Computed values

Calculations on Cu3O in P-31m with BEEF-vdW yield a volume of 11 Å³/atom.
Calculations on a Sc4FeGa3(110) slab in No. 123 (4.5 Å thick film) with r2SCAN+rVV10 yield a density of states within about 0.2 eV of the Fermi level of 0.672 states/eV per atom.
With DFT-PBEsol, we obtain for Sn substituting for Ga in In3Ga2AlSb6 in P-4m2 (1 in 4) (remark: doubtful) a substitution energy of 0.6 eV.
With DFT-PBEsol, we obtain for a (11-20) surface slab of La2NiCuO6 (thickness ≈ 11 Å, S substituted for the outermost O) a mean distance to the nearest neighbour of 2.024 Å, a height between the outermost atoms of 11.50 Å and a distance from a replaced site to the nearest atom of the rest of the film of 2.125 Å.
Calculations on a BaPtAl2(001) slab in No. 63 (11.0 Å thick film) with PET-OMAD-S (machine-learned potential) yield a surface energy of 1.0 J/m2.
Calculations on a (100) surface slab of SrZn2Al2 (film thickness ~8 Å, plane indexed on the ordered lattice, In replacing the outermost Al atoms) with OFR2 (remark: doubtful) yield a density of states within about 0.2 eV of the Fermi level of 0.555 states/eV per atom.
With Hartree-Fock, we obtain for CsCuTiSe3 in P21/m a median energy of the optical transitions of 11.39 eV.
With DFT-PBEsol, we obtain for Ta3NbZn12 in P-6m2 a computed band gap of 0.0 eV.
Calculations on Rh3Ni in No. 221 with DFT (LDA) yield a computed band gap of 0.0 eV.
Calculations on Sn incorporated on the In sublattice (11-fold site) in CaPdIn5 in No. 123 (1 of 20 replaced) with DFT-PBEsol yield a density of states within about 0.4 eV of the Fermi level of 0.383 states/eV per atom.
Calculations on neutral B in an interstitial position in PdCuSn4 in No. 69 (supercell of 24 atoms) with BLYP yield a density of states within about 0.4 eV of the Fermi level of 0.418 states/eV per atom.
With hybrid DFT (HSE06), we obtain for a (0001) film of Zr3In (about 10 Å thick, with Al for the outermost In) a density of states within about 0.2 eV of the Fermi level of 1.059 states/eV per atom.
Calculations on a Ba2SrIn(100) slab in No. 82 (14.1 Å thick film) with DFT-PBEsol yield a work function of 2.4 eV.
With hybrid DFT (HSE06), we obtain for a PdAuIn2(10-10) slab in No. 164 (14.5 Å thick film) a work function of 3.9 eV.
With SCAN+rVV10, we obtain for the (11-20) surface of InAl3As3Sb in R3m (6.3 Å film) a computed smallest direct gap of 0.508 eV.
Calculations on the (101) surface of Na2PdH4 in I4/mmm (12.3 Å film) with DFT-PBEsol yield an ionization potential of 5.0 eV.
Calculations on a Ta4VMn5(101) slab in No. 123 (11.7 Å thick film) with PET-OMat-S (machine-learned potential) yield a surface energy of 3.1 J/m2.
Calculations on Co incorporated on the Pd sublattice in PdCuAl2 in No. 225 (1 of 8 replaced) with DFT-PBEsol yield a density of states within about 0.4 eV of the Fermi level of 0.239 states/eV per atom.
Calculations on Cd incorporated on the Al sublattice in Hf6PtAl2 in No. 189 (1 of 6 replaced) with r2SCAN-L yield a density of states within about 0.4 eV of the Fermi level of 0.902 states/eV per atom.
Calculations on Hf3Zr6Ti3Fe2Se4 in P31m with AM05 (remark: doubtful: it includes the strain energy of another functional's geometry) yield an energy of mixing from Hf3Zr3FeSe2 and Zr3Ti3FeSe2 in the P31m structure of 29.32 meV/atom.
With DFT-PBEsol, we obtain for neutral Pd on the Ta site in TaPd5Al in No. 123 (supercell of 28 atoms) a density of states within about 0.4 eV of the Fermi level of 0.339 states/eV per atom.
With r2SCANh, we obtain for wolframite-type InVO4 in No. 13 a computed widest gap near the Fermi level of 2.776 eV and a computed gap between filled and empty levels of 2.776 eV.
With DFT (r2SCAN), we obtain for Lu incorporated on the Sc sublattice (4-fold site) in Sc5Si2Sb in No. 69 (1 of 20 replaced) a density of states within about 0.4 eV of the Fermi level of 1.074 states/eV per atom.
Calculations on neutral Te on the S site (site 3 of 3) in ordered GaTe0.5S0.5 in No. 8 (36-atom supercell, referenced to the pure elements) with SevenNet-l3i5+D3(BJ) (machine-learned potential) yield a formation energy of 0.7 eV.